According to transition-state theory on r2SCAN+rVV10, Mo(C6H6)2 adsorbed on H-terminated Si(100)-(2×1), one H per surface dimer atom (1.18 nm² cell) (remark: not checked against measurements; a structure isn't fully relaxed) has a Arrhenius activation energy of molecular desorption (250 °C) of 0.48 eV, a log10 of the prefactor of molecular desorption in s⁻¹ (250 °C) of 16.3, a log10 of the rate constant of molecular desorption in s⁻¹ (150 °C) of 10.6, a log10 of the rate constant of molecular desorption in s⁻¹ (250 °C) of 11.7, a log10 of the rate constant of molecular desorption in s⁻¹ (350 °C) of 12.4 and a log10 of the rate constant of molecular desorption in s⁻¹ (450 °C) of 12.9.
At the transition-state theory on ωB97M-V//PBE0-D3(BJ) level, the gas-phase reaction TaF4(OEt) → TaF4(OH) + C2H4 (remark: not checked against measurements) shows a log10 of the high-pressure rate constant in s⁻¹ (200 °C) of -11.1, a log10 of the high-pressure rate constant in s⁻¹ (300 °C) of -6.8 and a log10 of the high-pressure rate constant in s⁻¹ (400 °C) of -3.7.
According to one-shot HSE06 on r2SCAN+rVV10 orbitals and geometries, a free-standing ZrO$_{2}$ slab (parent phase: polar orthorhombic Pca21, orientation: (010), cation layers: 12) (polar axis c, bare) (remark: not checked against measurements; the k-mesh can miss a band edge) has an ionisation energy (mean of both faces) of 8.12 eV, an electron affinity (mean of both faces) of 2.85 eV and a calculated band gap (counting any surface states) of 5.27 eV.
According to HSE06 on r2SCAN geometries, an O atom (bonded to 1 In, 2 Ga and 1 Zn; 3.18 Å from the defect) at interstitial H (charge +1; as a hydroxyl; nearest metals Zn at 2.3 Å, In at 2.7 Å, In at 2.7 Å, In at 2.8 Å and Zn at 3.0 Å) in amorphous InGaZnO4 (cooled at 3 K/ps) (remark: such values missed their lab check; a learned potential made the glass) has a quadrupole coupling C_Q of ¹⁷O of 3.63 MHz.
At the harmonic transition-state theory on r2SCAN+rVV10//rev-vdW-DF2 level, NH$_{3}$* → NH$_{2}$* + H* on Cp-precovered Ru(0001) (1.9 Cp/nm²) (1.59 nm² cell) (remark: the same calculation in rev-vdW-DF2 missed its lab check on clean surfaces' barriers; any barrier to entering the layer is left out) shows a log10 of the reaction probability per collision from the gas (300 °C, if the layer doesn't block it) of -3.3.
According to scalar-relativistic r2SCAN, the isolated neutral Mg–Tl diatomic system (lowest electronic state found, positive if the Tl end is positive) has a dipole moment (1.2 Å apart) of -0.80 D, a dipole moment (1.3 Å apart) of -0.80 D, a dipole moment (1.4 Å apart) of -0.86 D, a dipole moment (1.5 Å apart) of -0.95 D, a dipole moment (1.6 Å apart) of -1.07 D and a dipole moment (1.8 Å apart) of -1.33 D.
According to HSE06 (partly with r2SCAN force constants) + T-matrix and Boltzmann transport, a hydrogen-for-phosphorus substitution (HP) in cubic BP (neutral, H relaxed off the site, 1e20 defects/cm³) (remark: the same calculation in r2SCAN missed its lab check; from a small supercell, whose images affect the defect strongly) has a reduction of the lattice thermal conductivity at 300 K of 70 % and an added thermal resistivity at 300 K of 4.4 m K/kW.
At the ωB97X-D3(BJ) level, gaseous CuBr2 (name: copper dibromide) shows a Cu-Br distance (center to ligand) of 2.190 Å and a Br-Cu-Br angle of 180 degrees.
According to r2SCAN+rVV10, polar Pca2₁ ZrO$_{2}$ containing La on 6.25% of cation sites together with compensating O-site vacancies on 1.56% of O sites ((001) film at -1% biaxial strain, one quasi-random Zr30La2O63 cell) (remark: not checked against measurements) has a lattice constant a of 5.247 Å, a lattice constant b of 5.036 Å and a lattice constant c of 5.164 Å.
At the DFT-PBEsol level, a copper-for-nickel substitution (CuNi) in fluorite-type NiSi$_{2}$ (remark: not checked against measurements) shows a relaxation volume of 4.9 Å³, a slope of the formation energy with tensile biaxial strain in the (001) plane of -28 meV/% and a slope of the formation energy with tensile strain under uniaxial stress along [100] of -8 meV/%.
According to r2SCAN-D4//ωB97X-D3(BJ), gaseous B(CF3)2 (name: bis(trifluoromethyl)boron) (remark: not checked against measurements) has a vertical ionization energy of 10.44 eV, an adiabatic ionization energy (the cation is rearranged) of 5.79 eV and a vertical electron affinity of 1.76 eV.
According to transition-state theory on r2SCAN+rVV10, the reaction O-H* + RuO4 → O-RuO3(OH)* at a full inhibitor layer of pivalic acid (bound by tBuCOOH + OH* → C5H9O2* + H2O; 2.8 per nm²), less one molecule per cell, on a-SiO$_{2}$ with a surface OH coverage of 4.1 per nm² (1.45 nm² cell, gas at 10 Pa) (remark: not checked against measurements; one patch of a glass that a learned potential made; the product can fall back, so it assumes a further step that takes 1 s; the slab has a lower form; with estimated vibrations) has a log10 of the net rate per site in s⁻¹, ignoring competing reactions (150 °C) of -19.4, a log10 of the net rate per site in s⁻¹, ignoring competing reactions (250 °C) of -18.0 and a log10 of the net rate per site in s⁻¹, ignoring competing reactions (350 °C) of -17.0.